DFT results

Calculations on a free-standing (100) film of 6 cation layers cut from polar orthorhombic (Pca21) ZrO2 (polar axis c, with 3 H2O taken up on each face per 26 Å² cell) with LDA on r2SCAN+rVV10 geometries (remark: not checked against measurements; some molecules are loosely bound and turn easily; sensitive to the arrangement of H) yield a magnitude of the vacuum-level offset between the two faces of 0.04 eV.
Calculations on the gas-phase reaction ZnMe2(PMe3) → ZnMe2 + PMe3 with CCSD(T)//PBE0-D3(BJ) (remark: not checked against measurements) yield a bond dissociation enthalpy at 298 K of 27.3 kJ/mol.
With RPBE//rev-vdW-DF2, we obtain for the reaction 2/3 AlH3(N(CH3)3)(g) + 1/2 [CoCl2]2(g) → Co(s) + 2/3 AlCl3(g) + 2/3 N(CH3)3(g) + H2(g) (remark: this method missed its lab check, putting depositions too far uphill) a ΔE_el for the reaction of -2.47 eV, a free energy change of the reaction at 200 °C, 1 bar of each gas of -3.04 eV, a free energy change of the reaction at 300 °C, 1 bar of each gas of -3.15 eV and a free energy change of the reaction at 400 °C, 1 bar of each gas of -3.26 eV.
Calculations on interstitial Mo in monoclinic HfO2 (P21/c) (net spin 2 μB at charge +2 and 1 μB at charge +1, in a metastable form at charge +1) with r2SCAN + one-dimensional multiphonon theory with HSE06 coupling (remark: from an extrapolated curve; other routes probably dominate; depends on where the coupling is taken; such values missed their lab check badly, and real capture can be far faster) yield a direct non-radiative multiphonon capture cross-section for electrons at 300 K, defect initially in charge state +2 of 1.1e-19 cm².
With LDA + Kubo-Greenwood on PBEsol geometries, we obtain for a random distribution of O on the N sublattice of W2N (ditungsten nitride) (I4_1/amd, tetragonal) (6.2 per 100 lattice sites, or 19% of the N sites, atoms at rest, averaged over directions) (remark: not checked against measurements) an electrical resistivity in the T → 0 limit of 34.6 uOhm cm and a residual electrical resistivity normalized by defect concentration of 5.5 μΩ cm per % of sites.
With RPBE//rev-vdW-DF2, we obtain for SiCl3 adsorbed on Si-terminated tetragonal MoSi2(112) precovered with 7.3 N per nm² (1.24 nm² cell) (remark: the same calculation in rev-vdW-DF2 missed its lab check on clean surfaces; the surface itself rearranges; the layer rearranges into a lower form than its reference; may include a further rebuilding of the surface) a formation energy relative to HCl(g), SiH4(g) and H2(g) of -1.98 eV.
With r2SCAN + transition-state theory, we obtain for H_i in a-In-Ga-Zn-O (In:Ga:Zn = 2:1:2) (mean over samples) (remark: a learned potential made the glass; the activation energy is too high, to judge by measurements) an activation energy E_a for diffusion of the defect with charge +1 between 100 and 400 °C of 1.23 eV.
Calculations on a C atom (in C2H5S; bonded to 3 H and C) of reacted EtSH (split into C2H5S (on Ta) and H (on Ta)) on Ta(110) (clean surface) (coverage 0.81 per nm²) with RPBE ΔSCF on r2SCAN+rVV10 geometries (remark: its lab check passed, but had no case like this; other products may be lower) yield a C 1s core-electron binding energy (CEBE) from E_F on a scale anchored to one measured line of 285.18 eV.